First-principles data

crystal & case & functional & shortest Ni-Ru distance [Å] & Bader charge of the Ni solute [e] & expansion normal to the boundary, relative to the clean one [Å] \\
\hline
Ni at the (10-11)[1-210] symmetric tilt grain boundary in hcp Ru & substituting for Ru, 2.53 solute atoms per nm² & r²SCAN & 2.51 & -0.02 & -0.05 \\